First-principles data

r2SCAN meta-GGA run on (100)-oriented Fe5O8 surface (C2/m, No. 12), 9.5 Å film finished: net magnetization = 1.4 μ_B/atom
rev-vdW-DF2 run on MgSn2O3 (Pmmn), neutral Sn vacancy, 24-atom cell (remark: doubtful) finished: theoretical energy separation between the highest filled and lowest empty states = 0.104 eV
SevenNet-l3i5 (machine-learned potential) run on Ti3TaRu2 (P4/mmm, No. 123) finished: volume = 16 A^3/atom
HSE06 hybrid DFT run on Nb6CN2, (10-10) film, about 9 Å thick (on the ordered crystal's own axes) finished: density of states within about 0.2 eV of the Fermi energy = 0.488 states/eV per atom